Simulation summary

compound & system & theory & remark & ΔG of reaction (25 °C) [kJ/mol] \\
\hline
the aqueous reaction Si(CH3)3(OSi(OH)3) + HF → Si(OH)(CH3)3 + SiF(OH)3 & undissociated molecules at 1 mol/L in pure water, no explicit solvent & r2SCAN-D4/SMD//B3LYP-D4 & checked against only a few measurements; the continuum hydrates HF too weakly & -31.7 \\